{"compound": "BiSbTe3", "space_group": "R3m", "method": "rev-vdW-DF2", "mass per unit volume [g/cm3]": 7.01, "energy above the lowest-energy combination of other phases [meV atom⁻¹]": 1}
{"compound": "Ga7AlRh8F48", "space_group": "#148", "method": "r2SCAN0", "mass per unit volume [g/cm3]": 5.09, "energy above the lowest-energy combination of other phases [meV atom⁻¹]": 14}
{"compound": "ThCu4Al8", "space_group": "#139", "method": "r2SCAN+rVV10", "mass per unit volume [g/cm3]": 5.86, "energy above the lowest-energy combination of other phases [meV atom⁻¹]": 6, "atomization energy per atom [eV/atom]": 4.36, "density of states at the Fermi energy [per eV per atom]": 0.36}
{"compound": "YZr26O54", "space_group": "Fm-3m", "method": "r2SCAN", "mass per unit volume [g/cm3]": 6.17, "energy above the lowest-energy combination of other phases [meV atom⁻¹]": 67, "atomization energy per atom [eV/atom]": 7.41, "density of states at the Fermi energy [per eV per atom]": 0.13}
{"compound": "Cu2CdSnSe4 (copper cadmium tin selenide)", "space_group": "#31", "method": "r2SCAN", "mass per unit volume [g/cm3]": 5.70, "energy above the lowest-energy combination of other phases [meV atom⁻¹]": 12, "atomization energy per atom [eV/atom]": 3.23, "experiment": "Cu2CdSnSe4 (stannite, I-42m): density 5.77 g/cm³ (298 K)"}
{"compound": "Mn16TiSi15O48", "space_group": "#1", "method": "PBE0", "mass per unit volume [g/cm3]": 3.77, "energy above the lowest-energy combination of other phases [meV atom⁻¹]": 10}
{"compound": "MnGaGe", "space_group": "P4/nmm", "method": "r2SCAN", "mass per unit volume [g/cm3]": 6.73, "energy above the lowest-energy combination of other phases [meV atom⁻¹]": 38, "atomization energy per atom [eV/atom]": 3.43, "density of states at the Fermi energy [per eV per atom]": 0.43}
{"compound": "RbScS2", "space_group": "#166", "method": "r2SCAN+rVV10", "mass per unit volume [g/cm3]": 3.37, "energy above the lowest-energy combination of other phases [meV atom⁻¹]": -60, "atomization energy per atom [eV/atom]": 4.82}
{"compound": "LiNbO3 (lithium metaniobate)", "space_group": "#62", "method": "r2SCAN", "mass per unit volume [g/cm3]": 4.83, "energy above the lowest-energy combination of other phases [meV atom⁻¹]": 84, "atomization energy per atom [eV/atom]": 6.02, "experiment": "LiNbO3 (R3c): density 4.63 g/cm³ (single crystal)"}
{"compound": "Ag6ZnIn3", "space_group": "#11", "method": "r2SCAN", "mass per unit volume [g/cm3]": 9.45, "energy above the lowest-energy combination of other phases [meV atom⁻¹]": 27, "atomization energy per atom [eV/atom]": 2.62, "density of states at the Fermi energy [per eV per atom]": 0.26}
{"compound": "RuSb3O7", "space_group": "#5", "method": "r2SCAN+rVV10", "mass per unit volume [g/cm3]": 6.57, "energy above the lowest-energy combination of other phases [meV atom⁻¹]": 199, "atomization energy per atom [eV/atom]": 4.44}
{"compound": "In2(CN2)3", "space_group": "#167", "method": "r2SCAN+rVV10", "mass per unit volume [g/cm3]": 3.80, "energy above the lowest-energy combination of other phases [meV atom⁻¹]": 1, "atomization energy per atom [eV/atom]": 5.26}
{"compound": "HoY3O6", "space_group": "#206", "method": "r2SCAN+rVV10", "mass per unit volume [g/cm3]": 5.94, "energy above the lowest-energy combination of other phases [meV atom⁻¹]": 2}
{"compound": "SrIF (strontium fluoride iodide)", "space_group": "#129", "method": "r2SCAN+rVV10", "mass per unit volume [g/cm3]": 4.90, "energy above the lowest-energy combination of other phases [meV atom⁻¹]": -61, "atomization energy per atom [eV/atom]": 4.60}
{"compound": "Pd4Cu5Al", "space_group": "#12", "system": "nonmagnetic calculation", "method": "r2SCAN+rVV10", "mass per unit volume [g/cm3]": 9.93, "atomization energy per atom [eV/atom]": 4.54, "density of states at the Fermi energy [per eV per atom]": 0.239}
{"compound": "Co5Ga3", "space_group": "#65", "method": "r2SCAN", "mass per unit volume [g/cm3]": 9.03, "energy above the lowest-energy combination of other phases [meV atom⁻¹]": 4, "atomization energy per atom [eV/atom]": 4.16, "density of states at the Fermi energy [per eV per atom]": 0.27}